{"formula": "cubic CdSe", "sg": "F-43m", "case": "(100) cleavage, cut between atomic planes 1.53 Å apart, with Se outermost on one side and Cd on the other", "xc": "r2SCAN", "density of broken bonds [per nm²]": 10.6, "longitudinal elastic stiffness along the plane's normal [GPa]": 63}
{"formula": "cubic Rh", "sg": "Fm-3m", "case": "(311) cleavage, cut between atomic planes 1.15 Å apart", "xc": "r2SCAN", "density of broken bonds [per nm²]": 58.5, "longitudinal elastic stiffness along the plane's normal [GPa]": 495}